When Be on Al's site in zinc-blende AlP (F-43m) (charge -1) is calculated with r2SCAN, the nearest-neighbor Be–P distance (4 P atoms) is 2.23 Å and the harmonic beryllium–phosphorus stretch constant for the 4 closest phosphorus atoms is 3.4 eV/Å².